Simulation summary

Task: estimate the OFR2 result for bismuth at the titanium position (site 2 of 2) in TaTi2SnSe8 in P3m1, No. 156 (16.7% Bi).
Answer: density of states N(E) averaged over approximately E_F ± 0.4 eV 0.341 states/eV per atom

Task: estimate the r²SCAN result for neutral interstitial carbon in CsAgCl3 in I4/mmm, No. 139 (40-atom cell).
Answer: density of states N(E) averaged over approximately E_F ± 0.4 eV 0.247 states/eV per atom